First-principles data

According to r2SCAN+rVV10, a shorted capacitor of monoclinic (P21/c) ZrO2 (001) between O-ended RuO2(100) electrodes (8 cation planes thick, clamped to the polar phase's lattice, twofold axis a along the polar phase's long axis, rutile RuO2 strained to fit the film, abrupt single-domain model, at the wider of its two interfaces) (remark: not checked against measurements; an electrode reconstructed; the film reconstructed here) has an areal density of contacts from the film's Zr to the electrode's Ru of 13.8 per nm², a shortest length of contacts from the film's Zr to the electrode's Ru of 2.79 Å and a mean length of contacts from the film's Zr to the electrode's Ru of 3.34 Å.